Within PBE+D3, an isolated sheet of gold(I) bromide (space group P4<sub>2</sub>/ncm, #138) (3L) is found to have a conduction-band effective mass of 0.81 m_0.
PtP<sub>2</sub>SnSe<sub>6</sub> (space group C2, #5) was studied in PBE, where its conduction-band effective mass equals 0.56 m_0.
CsRbPtCl<sub>3</sub>Br<sub>3</sub> (space group R3m, #160) was studied in PBE, where its conduction-band effective mass equals 0.79 m_0.
Within PBEsol, Y2Sc3InN6 (space group Cm) is found to have a conduction-band effective mass of 0.34 m_0.
Sn<sub>2</sub>GeSiO<sub>8</sub> (space group C2/m, #12) was studied in LDA, where its conduction-band effective mass equals 0.26 m_0.
An isolated sheet of 3R-molybdenum disulfide (2L) was studied in LDA (remark: doubtful), where its conduction-band effective mass equals 0.75 m_0.
An isolated sheet of SnGeSe<sub>2</sub> (space group P2<sub>1</sub>/m, #11) (3L) was studied in LDA, where its conduction-band effective mass equals 0.19 m_0.
NaLiAg<sub>8</sub>Cl<sub>10</sub> (space group P-1, #2) was studied in RPBE, where its conduction-band effective mass equals 0.32 m_0.
Sc<sub>2</sub>MgZnAl<sub>2</sub>O<sub>8</sub> (space group Imm2, #44) was studied in PBEsol, where its conduction-band effective mass equals 0.40 m_0.
Within WC, Na<sub>4</sub>TiSnO<sub>6</sub> (space group C2, #5) is found to have a conduction-band effective mass of 0.73 m_0.
AlIn<sub>2</sub>Ga<sub>3</sub>P<sub>6</sub> (space group Cm, #8) was studied in r2SCAN+rVV10 (remark: doubtful), where its conduction-band effective mass equals 0.33 m_0.
Within r2SCAN, Sc<sub>6</sub>AlIn<sub>3</sub>N<sub>10</sub> (space group Amm2, #38) is found to have a conduction-band effective mass of 0.33 m_0.
SnSiO<sub>4</sub> (space group C222<sub>1</sub>, #20) was studied in PBEsol, where its conduction-band effective mass equals 0.58 m_0.
Within optB88-vdW, an isolated sheet of WSSe (space group P-3m1, #164) (1 ML) is found to have a conduction-band effective mass of 0.39 m_0.
Within PBEsol, SrCaZn<sub>4</sub>P<sub>4</sub> (space group C2/m, #12) (remark: doubtful) is found to have a conduction-band effective mass of 0.32 m_0.
Within PBE, La<sub>3</sub>Al<sub>2</sub>GaO<sub>9</sub> (space group P-3m1, #164) is found to have a conduction-band effective mass of 0.60 m_0.